{"compound": "CoPtNi2Si5", "space_group": "Imm2", "method": "r²SCAN+rVV10", "mean density of states in a window of roughly ±0.2 eV centred on EF [states/eV per atom]": 0.368}
{"compound": "tetragonal Ta₂Ru₅Co", "space_group": "P4/mmm, tetragonal", "system": "biaxially strained by -3% in the (100) plane", "method": "DFT (r2SCAN)", "mean density of states in a window of roughly ±0.2 eV centred on EF [states/eV per atom]": 1.027, "strain-induced change in total energy [meV per atom]": 29.71, "average in-plane stress (tensile positive) [GPa]": -11.36}
{"compound": "V5Ta", "space_group": "P-62m", "method": "hybrid DFT (HSE06)", "mean density of states in a window of roughly ±0.2 eV centred on EF [states/eV per atom]": 1.174}
{"compound": "Y3PbB", "space_group": "Pm-3m", "method": "DFT (r2SCAN)", "mean density of states in a window of roughly ±0.2 eV centred on EF [states/eV per atom]": 0.234}
{"compound": "Ti2Pt6B", "space_group": "Fm-3m", "method": "PBEsol+SOC", "mean density of states in a window of roughly ±0.2 eV centred on EF [states/eV per atom]": 1.381, "maximum site-projected spin moment [μ_B]": 0.707, "largest magnitude of the atomic orbital moment μL [μ_B]": 0.050}
{"compound": "cubic CoNi₃Se₄", "space_group": "P4̄3m, cubic", "system": "biaxially strained by -1.5% in the (110) plane, cell otherwise fixed", "method": "DFT (LDA)", "mean density of states in a window of roughly ±0.2 eV centred on EF [states/eV per atom]": 0.859, "DOS spin polarization near EF [%]": 16.32, "maximum site-projected spin moment [μ_B]": 0.661, "E_MAE (easy axis > 0) [meV per atom]": 0.001, "magnetocrystalline anisotropy energy per unit volume (positive values favor an easy axis) [MJ/m³]": 0.007, "local orbital moment on the most magnetic species [μ_B]": 0.025}
{"compound": "γ′-NbCo₃", "system": "-0.8% uniaxial deformation along [001]", "method": "WC", "mean density of states in a window of roughly ±0.2 eV centred on EF [states/eV per atom]": 0.979, "Fermi velocity averaged over the Fermi surface [10⁵ m/s]": 2.626}
{"compound": "tetragonal RhGa₂", "space_group": "P4/mmm, tetragonal", "system": "same cell size and shape as CoGa₂", "method": "DFT (r2SCAN)", "mean density of states in a window of roughly ±0.2 eV centred on EF [states/eV per atom]": 0.372, "Fermi velocity averaged over the Fermi surface [10⁵ m/s]": 8.318}
{"compound": "rhombohedral Mo₃W₃Si₂", "space_group": "R32, rhombohedral", "method": "HSEsol+SOC", "mean density of states in a window of roughly ±0.2 eV centred on EF [states/eV per atom]": 0.322}
{"compound": "trigonal MoPd₃Si₅", "space_group": "P3m1, trigonal", "method": "hybrid DFT (HSE06)", "mean density of states in a window of roughly ±0.2 eV centred on EF [states/eV per atom]": 0.347}
{"compound": "Sr3Tl", "space_group": "P4/mmm", "system": "on the lattice of Sr3Al", "method": "TM", "remark": "doubtful", "mean density of states in a window of roughly ±0.2 eV centred on EF [states/eV per atom]": 1.032, "Fermi velocity averaged over the Fermi surface [10⁵ m/s]": 3.083}
{"compound": "AuCd-type NbPt", "system": "under +3.6% shear between [010] and [001]", "method": "hybrid DFT (HSE06)", "mean density of states in a window of roughly ±0.2 eV centred on EF [states/eV per atom]": 0.538, "Fermi velocity averaged over the Fermi surface [10⁵ m/s]": 7.336}
{"compound": "trigonal Ni₂CuAl₃", "space_group": "P3m1, trigonal", "method": "WC", "mean density of states in a window of roughly ±0.2 eV centred on EF [states/eV per atom]": 0.444}
{"compound": "LaPt4AuGa2", "space_group": "R-3m", "system": "on the lattice of LaPt4CuGa2", "method": "vdW-DF2", "mean density of states in a window of roughly ±0.2 eV centred on EF [states/eV per atom]": 0.507}
{"compound": "Ru3WGe4", "space_group": "R3", "method": "BEEF-vdW", "mean density of states in a window of roughly ±0.2 eV centred on EF [states/eV per atom]": 0.698}
{"compound": "rhombohedral Hf₄IrNi₃", "space_group": "R3̄m, rhombohedral", "method": "DFT (LDA)", "mean density of states in a window of roughly ±0.2 eV centred on EF [states/eV per atom]": 0.952}
{"compound": "orthorhombic CoB", "space_group": "Pnma, orthorhombic", "method": "DFT (LDA)", "mean density of states in a window of roughly ±0.2 eV centred on EF [states/eV per atom]": 0.208}
{"compound": "Fe7Ru", "space_group": "Fm-3m", "method": "DFT-PBEsol", "mean density of states in a window of roughly ±0.2 eV centred on EF [states/eV per atom]": 1.512, "DOS spin polarization near EF [%]": -17.61, "modulus of rigidity (Hill average) [GPa]": 111.8, "VRH-averaged elastic modulus E [GPa]": 290.9, "elastic modulus C11 [GPa]": 289.2, "elastic modulus C12 [GPa]": 220.9}
{"compound": "tetragonal TaZnTl₂", "space_group": "P4/mmm, tetragonal", "method": "DFT (LDA)", "mean density of states in a window of roughly ±0.2 eV centred on EF [states/eV per atom]": 0.659, "Fermi velocity averaged over the Fermi surface [10⁵ m/s]": 4.801}
{"compound": "hexagonal Hf₃Zr₃PtSb₂", "space_group": "P6̄2m, hexagonal", "method": "HSE03+SOC", "mean density of states in a window of roughly ±0.2 eV centred on EF [states/eV per atom]": 0.486}
{"compound": "tetragonal Gd₃Si₂", "space_group": "P4/mbm, tetragonal", "method": "hybrid DFT (HSE06)", "mean density of states in a window of roughly ±0.2 eV centred on EF [states/eV per atom]": 0.451, "DOS spin polarization near EF [%]": 26.98, "maximum site-projected spin moment [μ_B]": 7.472}
{"compound": "monoclinic TaPtS₄", "space_group": "P2/m, monoclinic", "system": "pressurized to 2 GPa", "method": "r²SCAN+D3(BJ)", "mean density of states in a window of roughly ±0.2 eV centred on EF [states/eV per atom]": 0.534}
{"compound": "monoclinic Sr₂Ag₂TiSe₅", "space_group": "C2/m, monoclinic", "method": "DFT (r2SCAN)", "mean density of states in a window of roughly ±0.2 eV centred on EF [states/eV per atom]": 0.071}
{"compound": "rhombohedral RuPt₂AgCu₄", "space_group": "R3̄m, rhombohedral", "system": "biaxially strained by +1% in the (112̄0) plane", "method": "DFT (r2SCAN)", "mean density of states in a window of roughly ±0.2 eV centred on EF [states/eV per atom]": 0.497, "DOS spin polarization near EF [%]": -56.99, "maximum site-projected spin moment [μ_B]": 1.750}